Simulation summary

With r2SCAN+rVV10, we obtain for cation-anion co-doped HfO2 (Al on 6.25% of metal sites, F on 3.12% of anion sites) in the antipolar orthorhombic Pbca phase (stress-free, one quasi-random Hf30Al2O62F2 cell) a mean Bader charge on Al atoms of 2.60 e, a mean Bader charge on Hf atoms of 2.73 e, a mean Bader charge on O atoms of -1.38 e and a mean Bader charge on F atoms of -0.87 e. Calculations on wurtzite-structure AlN with 33.3% of its cation sites occupied by Gd (stress-free, one quasi-random Al32Gd16N48 cell) with r2SCAN+rVV10 yield a mean Bader charge on Al atoms of 2.48 e, a mean Bader charge on Gd atoms of 1.85 e and a mean Bader charge on N atoms of -2.27 e. Calculations on wurtzite-structure Al0.75Sc0.25N with 4.17% of its cation sites occupied by Lu (stress-free, one quasi-random Al34Sc12Lu2N48 cell) with r2SCAN+rVV10 yield a mean Bader charge on Al atoms of 2.49 e, a mean Bader charge on Sc atoms of 1.88 e, a mean Bader charge on Lu atoms of 1.93 e and a mean Bader charge on N atoms of -2.32 e. With r2SCAN+rVV10, we obtain for aluminum and niobium co-doped tetragonal-phase HfO2 (P42/nmc), at 6.25% and 6.25% of cation sites, respectively (clamped to the polar phase's (001) plane at -2% biaxial strain, in its own lowest orientation, one quasi-random Hf28Al2Nb2O64 cell) (remark: the tetragonal cell is distorted, and is tetragonal only on average) a mean Bader charge on Al atoms of 2.59 e, a mean Bader charge on Hf atoms of 2.72 e, a mean Bader charge on Nb atoms of 2.88 e and a mean Bader charge on O atoms of -1.36 e. With r2SCAN+rVV10, we obtain for planar-constrained hexagonal h-Al0.67Sc0.33N with 8.33% of the cations replaced by B (clamped to the wurtzite phase's (0001) plane at -3% biaxial strain, one quasi-random Al28Sc16B4N48 cell) a mean Bader charge on Al atoms of 2.50 e, a mean Bader charge on Sc atoms of 1.86 e, a mean Bader charge on B atoms of 2.27 e and a mean Bader charge on N atoms of -2.27 e. Calculations on Ca and Ta co-doped wurtzite AlN (33.3% and 16.7% of cation sites, respectively) (stress-free, one quasi-random Al24Ca16Ta8N48 cell) with r2SCAN+rVV10 yield a mean Bader charge on Al atoms of 2.48 e, a mean Bader charge on Ta atoms of 2.45 e, a mean Bader charge on Ca atoms of 1.43 e and a mean Bader charge on N atoms of -2.12 e. With r2SCAN+rVV10, we obtain for layered hexagonal (held flat) AlN with Mg on 25% of the cation sites and Ta on 12.5% of the cation sites (clamped to the wurtzite phase's (0001) plane at -1% biaxial strain, one quasi-random Al30Mg12Ta6N48 cell) a mean Bader charge on Al atoms of 2.52 e, a mean Bader charge on Ta atoms of 2.51 e, a mean Bader charge on Mg atoms of 1.69 e and a mean Bader charge on N atoms of -2.31 e. Calculations on rock salt Al0.67Sc0.33N with Be on 6.25% of the cation sites and compensating vacancies on 2.08% of the N sites (stress-free, one quasi-random Al29Sc16Be3N47 cell) with r2SCAN+rVV10 yield a mean Bader charge on Al atoms of 2.52 e, a mean Bader charge on Sc atoms of 1.89 e, a mean Bader charge on Be atoms of 1.73 e and a mean Bader charge on N atoms of -2.31 e. With r2SCAN+rVV10, we obtain for AlN with dual cation substitution by Ca (25%) and Ti (25%) in the layered-hexagonal (h-BN-type) phase, layers held planar (stress-free, one quasi-random Al24Ca12Ti12N48 cell) a mean Bader charge on Al atoms of 2.50 e, a mean Bader charge on Ca atoms of 1.41 e, a mean Bader charge on Ti atoms of 2.03 e and a mean Bader charge on N atoms of -2.11 e. With r2SCAN+rVV10, we obtain for wurtzite-structure Al0.67Sc0.33N with 8.33% of its cation sites occupied by La (stress-free, one quasi-random Al28Sc16La4N48 cell) a mean Bader charge on Al atoms of 2.49 e, a mean Bader charge on Sc atoms of 1.87 e, a mean Bader charge on La atoms of 1.79 e and a mean Bader charge on N atoms of -2.22 e. With r2SCAN+rVV10, we obtain for t-phase (P42/nmc) HfO2 containing 6.25 at.% Al on a cation basis and compensating V_O on 1.56% of the O sites, with Al successively filling adjacent cation planes parallel to (001) of the polar phase (stress-free, Hf30Al2O63 cell) (remark: the tetragonal cell is distorted, and is tetragonal only on average) a mean Bader charge on Al atoms of 2.58 e, a mean Bader charge on Hf atoms of 2.73 e and a mean Bader charge on O atoms of -1.38 e. Calculations on Mg and Si co-doped wurtzite AlN (16.7% and 16.7% of cation sites, respectively) ((0001) film at -2% biaxial strain, one quasi-random Al32Mg8Si8N48 cell) with r2SCAN+rVV10 yield a mean Bader charge on Al atoms of 2.50 e, a mean Bader charge on Mg atoms of 1.69 e, a mean Bader charge on Si atoms of 3.16 e and a mean Bader charge on N atoms of -2.48 e. With r2SCAN+rVV10, we obtain for polar orthorhombic (space group No. 29) HfO2 co-substituted with Al (12.5% of cation sites) and Ti (6.25% of cation sites) plus compensating O-site vacancies (3.12% of O sites) (stress-free, one quasi-random Hf26Al4Ti2O62 cell) (remark: the polar phase is strongly distorted) a mean Bader charge on Al atoms of 2.59 e, a mean Bader charge on Hf atoms of 2.72 e, a mean Bader charge on Ti atoms of 2.34 e and a mean Bader charge on O atoms of -1.39 e. Calculations on titanium-doped rocksalt Al0.67Sc0.33N, dopant site fraction 12.5%, compensating cation-vacancy site fraction 4.17% (stress-free, one quasi-random Al24Sc16Ti6N48 cell) with r2SCAN+rVV10 yield a mean Bader charge on Al atoms of 2.52 e, a mean Bader charge on Sc atoms of 1.89 e, a mean Bader charge on Ti atoms of 2.07 e and a mean Bader charge on N atoms of -2.15 e. Calculations on B1-phase AlN with Mg occupying 16.7% and Si occupying 16.7% of cation sites (stress-free, one quasi-random Al32Mg8Si8N48 cell) with r2SCAN+rVV10 yield a mean Bader charge on Al atoms of 2.54 e, a mean Bader charge on Si atoms of 3.14 e, a mean Bader charge on Mg atoms of 1.71 e and a mean Bader charge on N atoms of -2.50 e. With r2SCAN+rVV10, we obtain for planar-constrained hexagonal h-Al0.67Sc0.33N with 8.33% of the cations replaced by La (clamped to the wurtzite phase's (0001) plane at -2% biaxial strain, one quasi-random Al28Sc16La4N48 cell) a mean Bader charge on Al atoms of 2.50 e, a mean Bader charge on Sc atoms of 1.84 e, a mean Bader charge on La atoms of 1.71 e and a mean Bader charge on N atoms of -2.21 e. Calculations on polar orthorhombic (Pca21) Hf0.5Zr0.5O2 with Al on 6.25% of the cation sites and Ta on 6.25% of the cation sites (stress-free, one quasi-random Hf14Zr14Al2Ta2O64 cell) with r2SCAN+rVV10 yield a mean Bader charge on Al atoms of 2.60 e, a mean Bader charge on Hf atoms of 2.73 e, a mean Bader charge on Zr atoms of 2.69 e, a mean Bader charge on Ta atoms of 3.04 e and a mean Bader charge on O atoms of -1.36 e. Calculations on rock salt Al0.75Sc0.25N with Be on 18.8% of the cation sites and compensating vacancies on 6.25% of the N sites (stress-free, one quasi-random Al27Sc12Be9N45 cell) with r2SCAN+rVV10 yield a mean Bader charge on Al atoms of 2.52 e, a mean Bader charge on Sc atoms of 1.87 e, a mean Bader charge on Be atoms of 1.72 e and a mean Bader charge on N atoms of -2.36 e. Calculations on Al,Gd-codoped t-Hf0.5Zr0.5O2 (P42/nmc) with 6.25% Al and 6.25% Gd on the cation sublattice and 3.12% of O sites vacant for charge compensation (stress-free, one quasi-random Hf14Zr14Al2Gd2O62 cell) with r2SCAN+rVV10 (remark: the tetragonal cell is distorted, and is tetragonal only on average) yield a mean Bader charge on Al atoms of 2.58 e, a mean Bader charge on Hf atoms of 2.73 e, a mean Bader charge on Zr atoms of 2.69 e, a mean Bader charge on Gd atoms of 2.22 e and a mean Bader charge on O atoms of -1.38 e. With r2SCAN+rVV10, we obtain for planar-constrained hexagonal h-AlN with 16.7% of the cations replaced by B (clamped to the wurtzite phase's (0001) plane at +1% biaxial strain, one quasi-random Al40B8N48 cell) a mean Bader charge on Al atoms of 2.52 e, a mean Bader charge on B atoms of 2.27 e and a mean Bader charge on N atoms of -2.47 e. With r2SCAN+rVV10, we obtain for zinc blende Al0.83Sc0.17N with La on 4.17% of the cation sites (stress-free, one quasi-random Al38Sc8La2N48 cell) a mean Bader charge on Al atoms of 2.48 e, a mean Bader charge on Sc atoms of 1.86 e, a mean Bader charge on La atoms of 1.78 e and a mean Bader charge on N atoms of -2.35 e. Calculations on wurtzite-structure AlN with 8.33% of its cation sites occupied by B ((0001) film at -2% biaxial strain, one quasi-random Al44B4N48 cell) with r2SCAN+rVV10 yield a mean Bader charge on Al atoms of 2.50 e, a mean Bader charge on B atoms of 2.21 e and a mean Bader charge on N atoms of -2.48 e. With r2SCAN+rVV10, we obtain for planar-constrained hexagonal h-Al0.75Sc0.25N with 8.33% of the cations replaced by Lu (stress-free, one quasi-random Al32Sc12Lu4N48 cell) a mean Bader charge on Al atoms of 2.51 e, a mean Bader charge on Lu atoms of 1.92 e, a mean Bader charge on Sc atoms of 1.88 e and a mean Bader charge on N atoms of -2.30 e. With r2SCAN+rVV10, we obtain for planar-constrained hexagonal h-Al0.83Sc0.17N with 12.5% of the cations replaced by In (stress-free, one quasi-random Al34Sc8In6N48 cell) a mean Bader charge on Al atoms of 2.51 e, a mean Bader charge on In atoms of 1.62 e, a mean Bader charge on Sc atoms of 1.89 e and a mean Bader charge on N atoms of -2.30 e.